[r2SCAN meta-GGA] HoMg [Pm-3m, cubic]: interband ε2 (3 eV) = 10, interband ε2 (5 eV) = 4.2